* the reaction CH3C(O)2N* → CH3C(O)O* + N* on Cu(111): harmonic transition-state theory on optB88-vdW//rev-vdW-DF2 (remark: the same calculation in rev-vdW-DF2 missed its lab check on barriers) log10 of the forward rate coefficient in s⁻¹ at 200 °C 10.5, log10 of the forward rate coefficient in s⁻¹ at 300 °C 11.0, log10 of the forward rate coefficient in s⁻¹ at 400 °C 11.4, log10 of the backward rate constant in site⁻¹ s⁻¹ at 300 °C and unit coverages 1.7
* formation of tmm* and O* from CH$_{2}$C(CH$_{2}$)CH$_{2}$O* on the (10$\bar{1}$1) surface of ruthenium, tmm: trimethylenemethane: harmonic transition-state theory on RPBE//rev-vdW-DF2 log10 of the forward rate coefficient in s⁻¹ at 200 °C 8.0, log10 of the forward rate coefficient in s⁻¹ at 300 °C 9.0, log10 of the forward rate coefficient in s⁻¹ at 400 °C 9.7, log10 of the backward rate constant in site⁻¹ s⁻¹ at 300 °C and unit coverages -1.6